We ran LDA+SOC on a sheet of MoSSe [P3̄m1, trigonal] (layer count 4) and found that its CBM depth below vacuum is 4.94 eV.
When a sheet of MgBr2 is calculated with PW91, the CBM depth below vacuum is 2.69 eV.